Calculated properties

At the DD-PBE0 on HSE06 geometries level, Mo on Si's site in 3C-SiC (F-43m) (3C polytype, charge 0, spin 1, about Td symmetry) shows a net spin magnetization summed over all C sites of 0.21 electrons, a net spin magnetization summed over all Mo sites of 1.53 electrons and a net spin magnetization summed over all Si sites of 0.26 electrons.
At the LAK on r²SCAN geometries level, an O atom (bonded to 1 In and 2 Ga at 1.81 to 2.10 Å) in amorphous ternary oxide containing indium and gallium in a mole ratio of 1 to 5 (quenched sample no. 7, free of defects) (remark: such values missed their lab check; a learned potential made the glass) shows a ¹⁷O NMR quadrupolar coupling parameter C_Q of 4.54 MHz.